Simulation summary

Crystal, Space group, Case, Theory, Remark, ΔEB(Au 4f) relative to Au_Ti (q = -3) [eV], Initial-state contribution to the Au 4f core-level shift relative to substitutional Au on the Ti site in charge state -3 [eV], Final-state screening term in ΔEB(Au 4f) relative to Au_Ti(q = -3) [eV]
tetragonal SrTiO3, I4/mcm, "Au on Ti's site, charge +1, atom: Au with 6 O at 1.98 Å, part of the defect", r²SCAN ΔSCF, "such values missed their lab check, which had only other elements; the frozen core may make Au's shifts too large", 4.29, 5.37, -1.08